Formula & Symmetry & experiment & Functional & Remark & Result \\
\hline
PtAlGe & F-43m & - & r²SCAN & - & width of the spectral range with hyperbolic behavior 0.00 eV; chroma C* 8; L* 70; a* 6; color coordinate b* 5; smallest eigenvalue of the plasma frequency tensor 6.89 eV \\
MgCr₄SiB₄ & #65 & - & r²SCAN & - & density ρ 5.33 g cm⁻³; energy relative to the most stable decomposition products 149 meV atom⁻¹; cohesive energy 4.73 eV/atom; density of states at the Fermi energy 0.33 per eV per atom \\
BaTeO₃ & #11 & - & G0W0 from r²SCAN (with r²SCAN's spin-orbit coupling added) & - & calculated lowest direct energy gap at the G0W0 level including spin–orbit interaction 4.78 eV; calculated direct QP gap minus fundamental QP gap (G_0W_0, SOC included) 0.00 eV \\
CaRh₃B₂ & #191 & - & r²SCAN with the coupling to phonons & - & electronic specific heat coefficient γ calculated with r2SCAN 2.70 mJ/(mol K²) \\
NaLiZnO2 & P3m1 & - & r²SCAN, averaged at 300 K & - & mean hole effective mass mh* 3.02 mₑ \\
Bi2AuGeSe5 & P2/m & - & r²SCAN+rVV10 & without LO-TO splitting & highest Γ-point phonon frequency 239 cm⁻¹ \\
BeAs & #119 & - & r²SCAN & - & E_form -0.18 eV/atom \\
AlH₃ & #221 & AlH3 (R-3c): density = 1.48 g/cm³, cohesive energy = 2.67 eV per atom & r²SCAN & - & density ρ 1.28 g cm⁻³; energy relative to the most stable decomposition products 25 meV atom⁻¹; cohesive energy 2.69 eV/atom \\